First-principles data

With r2SCAN, we obtain for tetragonal TiRh4Zn3 [P4/mmm] a Ti 3d orbital occupancy per atom of 2.7, a normalized first moment of the occupied Ti 3d projected density of states about E_F of -2.56 eV, a Rh 4d orbital occupancy per atom of 8.6, a normalized first moment of the occupied Rh 4d projected density of states about E_F of -2.34 eV, a Zn 3d orbital occupancy per atom of 10 and a normalized first moment of the occupied Zn 3d projected density of states about E_F of -6.84 eV.

With r2SCAN, we obtain for RbK2GdF6 [C2/m] a Gd 4f orbital occupancy per atom of 7.1, a centroid of the occupied Gd 4f PDOS (E_VBM = 0) of -0.64 eV, a F 2p orbital occupancy per atom of 5.7 and a centroid of the occupied F 2p PDOS (E_VBM = 0) of -1.44 eV.

With r2SCAN, we obtain for orthorhombic HfZr2As3 [Immm] a Hf 5d orbital occupancy per atom of 3.0, a Zr 4d orbital occupancy per atom of 3.1, a normalized first moment of the occupied Zr 4d projected density of states about E_F of -3.34 eV, an As 4s orbital occupancy per atom of 1.5, a normalized first moment of the occupied As 4s projected density of states about E_F of -12.15 eV and an As 4p orbital occupancy per atom of 3.8.

With r2SCAN, we obtain for hexagonal Ho2In [P6_3/mmc] a Ho 5d orbital occupancy per atom of 2.0, a normalized first moment of the occupied Ho 5d projected density of states about E_F of -1.54 eV, an In 5s orbital occupancy per atom of 1.1, a normalized first moment of the occupied In 5s projected density of states about E_F of -5.82 eV, an In 5p orbital occupancy per atom of 2.5 and a normalized first moment of the occupied In 5p projected density of states about E_F of -1.80 eV.

Calculations on RhPd2Pt8 [C2/m] with r2SCAN yield a Rh 4d orbital occupancy per atom of 8.1, a normalized first moment of the occupied Rh 4d projected density of states about E_F of -2.80 eV, a Pd 4d orbital occupancy per atom of 9.2, a normalized first moment of the occupied Pd 4d projected density of states about E_F of -2.85 eV, a Pt 5d orbital occupancy per atom of 8.9 and a normalized first moment of the occupied Pt 5d projected density of states about E_F of -3.40 eV.

Calculations on tetragonal Ba2AgAl4Ge3 [P-4m2] with r2SCAN yield a Ge 4s orbital occupancy per atom of 1.4, a normalized first moment of the occupied Ge 4s projected density of states about E_F of -9.04 eV, a Ge 4p orbital occupancy per atom of 3.2 and a normalized first moment of the occupied Ge 4p projected density of states about E_F of -3.54 eV.

Calculations on Y10SiSb5 [Pmc21] with r2SCAN+rVV10 yield a Sb 5p orbital occupancy per atom of 3.8 and a normalized first moment of the occupied Sb 5p projected density of states about E_F of -3.11 eV.

With r2SCAN, we obtain for monoclinic La8Al3Ge9 [C2/m] a Ge 4s orbital occupancy per atom of 1.4, a normalized first moment of the occupied Ge 4s projected density of states about E_F of -8.16 eV, a Ge 4p orbital occupancy per atom of 2.8 and a normalized first moment of the occupied Ge 4p projected density of states about E_F of -2.32 eV.

With r2SCAN+rVV10, we obtain for orthorhombic SrCuScTeSe2 [Cmcm] a Cu 3d orbital occupancy per atom of 9.8, a centroid of the occupied Cu 3d PDOS (E_VBM = 0) of -2.62 eV, a Sc 3d orbital occupancy per atom of 1.7, a Te 5s orbital occupancy per atom of 1.8, a centroid of the occupied Te 5s PDOS (E_VBM = 0) of -11.61 eV and a Te 5p orbital occupancy per atom of 4.9.

Calculations on monoclinic CsPdS [C2/m] with r2SCAN+rVV10 yield a Cs 5p orbital occupancy per atom of 6.0, a normalized first moment of the occupied Cs 5p projected density of states about E_F of -9.35 eV, a Pd 4d orbital occupancy per atom of 9.2, a normalized first moment of the occupied Pd 4d projected density of states about E_F of -2.76 eV, a S 3p orbital occupancy per atom of 4.8 and a normalized first moment of the occupied S 3p projected density of states about E_F of -3.39 eV.

Calculations on hexagonal InTiSe2 [P-6m2] with r2SCAN yield an In 5s orbital occupancy per atom of 1.4, a normalized first moment of the occupied In 5s projected density of states about E_F of -4.51 eV, an In 5p orbital occupancy per atom of 1.5, a Ti 3d orbital occupancy per atom of 2.8, a normalized first moment of the occupied Ti 3d projected density of states about E_F of -2.40 eV and a Se 4p orbital occupancy per atom of 4.5.

With r2SCAN+rVV10, we obtain for triclinic C9H9N3O5 [P-1] a N 2p orbital occupancy per atom of 2.5 and a centroid of the occupied N 2p PDOS (E_VBM = 0) of -6.47 eV.